Computed values

| crystal | symmetry | case | functional | remark | result |
|---|---|---|---|---|---|
| monoclinic ZrO2 | P21/c | Y on Zr's site next to interstitial F, in its lowest form at each charge | DD-r2SCAN | not checked against measurements | relaxation volume (charge -2, Fermi level at the valence band top) 10.8 Å³; relaxation volume (charge -2, Fermi level at the conduction band bottom) 10.2 Å³; slope of the formation energy with tensile biaxial strain in the (001) plane (charge -2, Fermi level at the valence band top) -118 meV/%; slope of the formation energy with tensile strain under uniaxial stress along [100] (charge -2, Fermi level at the valence band top) -85 meV/% |
| 4H-SiC | P63mc | S on C's site next to a vacancy of C, in its lowest form at each charge | HSE06 | not checked against measurements | relaxation volume (charge +2, Fermi level at the valence band top) 7.6 Å³; relaxation volume (charge +2, Fermi level at the conduction band bottom) 8.4 Å³; slope of the formation energy with tensile biaxial strain in the (001) plane (charge +2, Fermi level at the valence band top) -163 meV/%; slope of the formation energy with tensile strain under uniaxial stress along [100] (charge +2, Fermi level at the valence band top, minimum over orientations) -89 meV/%; slope of the formation energy with tensile strain under uniaxial stress along [100] (charge +2, Fermi level at the valence band top, maximum over orientations) -16 meV/% |
| Ni$_{2}$Al$_{3}$ | P$\bar{3}$m1, no. 164 | B bound to the Ni vacancy, B next to 8 Al and 3 Ni | r²SCAN | rough, from a coarse k-mesh | relaxation volume -4.1 Å³ |
| Ta | Im-3m | Cr on Ta's site next to a vacancy of Ta, in the lowest form on its migration path | r²SCAN | the same calculation in PBEsol missed its lab check | relaxation volume -14.8 Å³ |
| rhombohedral perovskite LaAlO$_{3}$ | - | Mg dopant on an Al site adjacent to a F dopant on an O site (Mg$_{Al}$–F$_{O}$), in its lowest form at each charge | HSEsol | rough, as the host's stress is far from linear; not checked against measurements | relaxation volume (charge +1, Fermi level at the valence band top) 7.2 Å³; relaxation volume (charge +1, Fermi level at the conduction band bottom) 5.5 Å³ |
| rutile GeO$_{2}$ | P4$_{2}$/mnm, no. 136 | Ge vacancy defect adjacent to a Zr dopant on a Ge site (Vac$_{Ge}$–Zr$_{Ge}$), in the lowest form on its migration path | GGA-PBEsol | a rival form or path lies close; not checked against measurements | relaxation volume (charge -4, Fermi level at the valence band top) 21.6 Å³; relaxation volume (charge -4, Fermi level at the conduction band bottom) -11.3 Å³ |
| α-Al2O3 | R-3c | interstitial C, in its lowest form at each charge | DD-r2SCAN | a doubtful state; not checked against measurements | relaxation volume (charge -2, Fermi level at the valence band top) 14.8 Å³; relaxation volume (charge -2, Fermi level at the conduction band bottom) -1.3 Å³; slope of the formation energy with tensile biaxial strain in the (001) plane (charge -2, Fermi level at the valence band top) -681 meV/%; slope of the formation energy with tensile strain under uniaxial stress along [100] (charge -2, Fermi level at the valence band top, minimum over orientations) -268 meV/%; slope of the formation energy with tensile strain under uniaxial stress along [100] (charge -2, Fermi level at the valence band top, maximum over orientations) -218 meV/% |
| AuAl | P2$_{1}$/m, no. 11 | rearranged defect that replaces one Al with Cl, cell with β = 92° | r²SCAN | - | relaxation volume (240-site supercell) 12.7 Å³; distance from the defect atom to the nearest Al atom 2.31 Å; Bader charge of the Cl defect atom -0.93 e |
| WN | Pm$\bar{3}$m, no. 221 | O bound to the N vacancy, O next to 4 W | r²SCAN | rough, from a coarse k-mesh | relaxation volume 0.2 Å³ |
| wurtzite GaN | P6$_{3}$mc, no. 186 | N vacancy defect adjacent to a Sc dopant on a Ga site (Vac$_{N}$–Sc$_{Ga}$), in its lowest form at each charge | r²SCAN | not checked against measurements | relaxation volume (charge 0) 2.3 Å³; slope of the formation energy with tensile biaxial strain in the (001) plane (charge 0) -80 meV/%; slope of the formation energy with tensile strain under uniaxial stress along [100] (charge 0, minimum over orientations) -50 meV/%; slope of the formation energy with tensile strain under uniaxial stress along [100] (charge 0, maximum over orientations) -14 meV/% |
| bixbyite In$_{2}$O$_{3}$ | - | Zr dopant on an In site adjacent to a Mg dopant on an In site (Zr$_{In}$–Mg$_{In}$), in its lowest form at each charge | DD-r2SCAN | not checked against measurements | relaxation volume (charge +1, Fermi level at the valence band top) -3.2 Å³; relaxation volume (charge +1, Fermi level at the conduction band bottom) 2.5 Å³ |
| c-BN | - | S dopant on a N site adjacent to a S dopant on a N site (S$_{N}$–S$_{N}$), in its lowest form at each charge | r²SCAN | not checked against measurements | relaxation volume (charge 0) 21.8 Å³; slope of the formation energy with tensile biaxial strain in the (001) plane (charge 0, minimum over orientations) -879 meV/%; slope of the formation energy with tensile biaxial strain in the (001) plane (charge 0, maximum over orientations) -808 meV/%; slope of the formation energy with tensile strain under uniaxial stress along [110] (charge 0, minimum over orientations) -457 meV/%; slope of the formation energy with tensile strain under uniaxial stress along [110] (charge 0, maximum over orientations) -360 meV/% |
| zinc-blende AlAs | F-43m | interstitial B, in the lowest form on its migration path | HSE06 | a rival form or path lies close; not checked against measurements | relaxation volume (charge -1, Fermi level at the valence band top) 16.6 Å³; relaxation volume (charge -1, Fermi level at the conduction band bottom) 20.0 Å³ |
| HfO2 | Pca21 | Sr on Hf's site next to Ta on Hf's site, in its lowest form at each charge | r²SCAN | not checked against measurements | relaxation volume (charge -1, Fermi level at the valence band top) 11.2 Å³; relaxation volume (charge -1, Fermi level at the conduction band bottom) 9.4 Å³; slope of the formation energy with tensile biaxial strain in the (001) plane (charge -1, Fermi level at the valence band top) -201 meV/%; slope of the formation energy with tensile strain under uniaxial stress along [100] (charge -1, Fermi level at the valence band top) -44 meV/% |
| beta-Ga2O3 | C2/m | Zn on Ga's site next to interstitial H, in its lowest form at each charge | HSE06 | not checked against measurements | relaxation volume (charge +1, Fermi level at the valence band top) 6.8 Å³; relaxation volume (charge +1, Fermi level at the conduction band bottom) 14.2 Å³ |
| HfZrO$_{4}$ | Pc, no. 7 | Y dopant on a Hf site adjacent to a C dopant on an O site (Y$_{Hf}$–C$_{O}$), an ordered alloy, in its lowest form at each charge | r²SCAN | not checked against measurements | relaxation volume (charge -1, Fermi level at the valence band top) 10.9 Å³; relaxation volume (charge -1, Fermi level at the conduction band bottom) 8.9 Å³; slope of the formation energy with tensile biaxial strain in the (001) plane (charge -1, Fermi level at the valence band top) -89 meV/%; slope of the formation energy with tensile strain under uniaxial stress along [100] (charge -1, Fermi level at the valence band top) -54 meV/% |